Calculated properties

Compound; Space group; Case; Theory; Remark; Result
zinc(II) sulfide; P6_3mc; wurtzite-type, stretched along [10-10] with transverse and shear stresses relaxed to zero; r²SCAN; this method missed its lab check; "ideal tensile strength (first peak of the true stress) 12.2 GPa; ratio of the ideal strength to the Young's modulus 0.128"
cobalt metal; P6_3/mmc; stretched along [10-11], otherwise unconstrained; RPBE; the same calculation in PBEsol missed its lab check; ideal tensile strength (first peak of the true stress) 12.8 GPa
ruthenium metal; Fm-3m; stretched along [110], otherwise unconstrained; RPBE; "the same calculation in r2SCAN missed its lab check; in r2SCAN an instability sets in before the peak"; ideal tensile strength (first peak of the true stress) 35.1 GPa
equiatomic cobalt-iron; Pm-3m; stretched along [111], otherwise unconstrained; GGA-PBEsol; "this method missed its lab check; in PBEsol an instability sets in before the peak"; "ideal tensile strength (first peak of the true stress) 30.7 GPa; ratio of the ideal strength to the Young's modulus 0.086"
ZrO2; P21/c; baddeleyite structure, axes a < b < c, β = 99°, in tension along [010], other stresses relaxed; r²SCAN; "this method missed its lab check; the functionals may not fail in the same way"; "ideal tensile strength (first peak of the true stress) 25.4 GPa; ratio of the ideal strength to the Young's modulus 0.111"
tungsten disulphide; P6_3/mmc; 2H polytype, [10-10] uniaxial tension, all other stress components zero; rev-vdW-DF2; the same calculation in r2SCAN+rVV10 missed its lab check; ideal tensile strength (first peak of the true stress) 28.0 GPa